First-principles data

transition-state theory on optB88-vdW//r2SCAN+rVV10 gives the reaction [C4H6O2]H* + RuO4 → [C4H6O2]ORuO2(OH)* at a full inhibitor layer of butanoic acid (bound by nPrCOOH + OH* → C4H7O2* + H2O; 3.4 per nm²), less one molecule per cell, on amorphous SiO2 with 4.1 OH per nm² (1.45 nm² cell, gas at 10 Pa) (remark: not checked against measurements; one patch of a glass that a learned potential made; the slab has a lower form; with estimated vibrations) a log10 of the site-normalized net reaction rate in s⁻¹ at 150 °C, with competing channels neglected of -5.5, a log10 of the site-normalized net reaction rate in s⁻¹ at 250 °C, with competing channels neglected of -5.1 and a log10 of the site-normalized net reaction rate in s⁻¹ at 350 °C, with competing channels neglected of -6.2.
transition-state theory on r2SCAN+rVV10 predicts that the reaction C6H5S* + H2O → PhSH + OH* at a full inhibitor layer of benzenethiol (bound by PhSH + OH* → C6H5S* + H2O; 4.2 per nm²) on amorphous HfO2 with 6.7×10¹⁴ OH/cm² (1.19 nm² cell, gas at 10 Pa) (remark: this method missed its lab check on layers' densities and losses; a higher saddle may lie on the way; an unconfirmed saddle; one patch of a glass that a learned potential made; the loss may only thin the layer; the top comes before the co-reactant splits; with estimated vibrations) has a log10 of the site-normalized net reaction rate in s⁻¹ at 150 °C, with competing channels neglected of -0.7, a log10 of the site-normalized net reaction rate in s⁻¹ at 250 °C, with competing channels neglected of 0.5, a log10 of the site-normalized net reaction rate in s⁻¹ at 350 °C, with competing channels neglected of 0.9 and a log10 of the site-normalized net reaction rate in s⁻¹ at 450 °C, with competing channels neglected of 1.3.
transition-state theory on rev-vdW-DF2//r2SCAN+rVV10 predicts that the reaction O-H* + SiH3Cl → O-SiH3* + HCl on amorphous Al2O3 with 7.2×10¹⁴ OH/cm² (1.11 nm² cell, gas at 10 Pa) (remark: this method missed its lab check on sticking probabilities; a higher saddle may lie on the way; includes a surface proton's move; one patch of a glass that a learned potential made; other bonds change too; the saddle may be that of another motion; the slab has a lower form) has a log10 of the site-normalized net reaction rate in s⁻¹ at 150 °C, with competing channels neglected of 0.7, a log10 of the site-normalized net reaction rate in s⁻¹ at 250 °C, with competing channels neglected of 0.5, a log10 of the site-normalized net reaction rate in s⁻¹ at 350 °C, with competing channels neglected of 0.4 and a log10 of the site-normalized net reaction rate in s⁻¹ at 450 °C, with competing channels neglected of 0.3.
transition-state theory on rev-vdW-DF2//r2SCAN+rVV10 gives the reaction HfI4 → HfI3* + I* at a full inhibitor layer of pyridine (bound by pyridine → pyridine*; 2.5 per nm²) on bare Ru(0001) (1.57 nm² cell, gas at 10 Pa) (remark: not checked against measurements; from a constrained structure, not a true saddle; the inhibitors move aside, over an unknown barrier; the product can fall back, so it assumes a further step that takes 1 s; with estimated vibrations) a log10 of the site-normalized net reaction rate in s⁻¹ at 150 °C, with competing channels neglected of 2.1, a log10 of the site-normalized net reaction rate in s⁻¹ at 250 °C, with competing channels neglected of -1.1 and a log10 of the site-normalized net reaction rate in s⁻¹ at 350 °C, with competing channels neglected of -3.1.